Mg7Zn3Ni5O15 [P1]; r2SCANh (remark: the magnetic order is undecided); largest atomic moment 1.66 μB; magnetisation 0.00 T; lead of parallel spins over the best other order -104 meV per magnetic atom
KNi10Ge5 (potassium nickel germanide) [P4/mmm]; DFT-r2SCAN; bulk modulus 87 GPa
AgCd2InS4 (silver cadmium indium sulfide) [Cm]; DFT-HSE06; calculated least direct gap 1.26 eV; calculated band gap with spin-orbit coupling 1.25 eV
LaMgBePN4 [P31]; an estimate of Ce³⁺'s light (r2SCAN+U ΔSCF and a learned potential's force constants, scaled to measurement); estimated energy of Ce³⁺'s 5d-4f emission 1.94 eV
langasite-type Sr3Al3TaSi2O14, (10-12) facet; band alignment in G0W0 (on r2SCAN's bands) (remark: a learned potential puts a cut that couldn't be used 0.46 J/m² lower); ionisation energy by G0W0 at the most stable face 7.97 eV; electron affinity by G0W0 at the most stable face 0.40 eV
Sc2AsS [R-3m], (10-14) surface; DFT-r2SCAN; adsorption energy of whole NH3 in r2SCAN -0.94 eV
GeSiS4 [I-4]; DFT-HSE06; formation energy -0.55 eV/atom
K4AgAsSe [R3m]; r2SCAN+rVV10; net magnetic moment 0.00 μB/atom